Computed values

According to r2SCAN+rVV10 on r2SCAN geometries, one impact of a neutral 25 eV Ar atom on fluorinated m-HfO2(-111) slab with F coverage of 18.3 nm⁻² (incident at 75° from the normal, on a line that passes 0.66 Å from F 1.8 Å above the top and 1.29 Å from F 1.0 Å above the top, slab at 0 K) (remark: not checked against measurements; one trajectory, not a mean; too near zero to tell its sign) has an E_final − E_initial (relaxed slab + outgoing species at rest vs. untouched slab + free projectile) of 0.40 eV.
According to r2SCAN, one impact of a neutral 25 eV O atom on rearranged a-Si3N4 slab with NH2 and NH species (incidence along the surface normal, lateral distance 1.12 Å to the N atom 4.2 Å below the top and 0.41 Å to the Si atom 5.2 Å below the top, slab temperature 0 K) (remark: not checked against measurements; one trajectory, not a mean; a learned potential made the glass) has a ΔE_final of the relaxed O-holding slab and everything that left it, at rest, relative to the untouched slab plus free O of -1.55 eV.